Computed values

[r2SCAN+rVV10] Si(100)(2×1) with two H atoms per dimer (one on each Si), etch step (*Si)2(*SiH)SiH + OH(g) → (*Si)2(*SiH)Si• + H2O(g) (OH• taking H), A_cell = 1.18 nm²: change in supercell dipole along the outward surface normal, from the pre-reaction surface to the post-reaction surface free of gaseous products = -0.01 e Å